First-principles data

PBEsol predicts that Fe₅Pt₂Ni₄Ag (Pmm2) (shear strain of +1.5% between the [010] and [001] directions) has an electronic density of states near the Fermi level (within about 0.4 eV) of 0.862 states/eV per atom, a spin polarization near the Fermi level of -46.54 %, a maximum local spin moment of 2.800 μB, an E(ε) − E(0) of 1.202 meV per atom and a shear stress τ of 2.067 GPa.